Computed values

[PBEsol ΔSCF on r2SCAN+rVV10 geometries] hydroxylated monoclinic HfO₂(001) surface (7.6 bridging OH/nm²), F atom (bonded to Si; F-Si 1.64 Å) of intact adsorbed SiF4, θ = 0.95 nm⁻² (remark: its lab check passed, but had no case like this): EB(F 1s) (adsorbate-free surface E_vac = 0, calibrated to one experimental line) = 690.62 eV